First-principles data

Formula & Symmetry & Case & Theory & Remark & Calculated direct band gap [eV] \\
\hline
MoSSe & P-6m2 & at 3 GPa & GFN1-xTB (tight binding) & doubtful: it relaxed to a cell whose proportions differ from the given one's by over 8% & 0.750 \\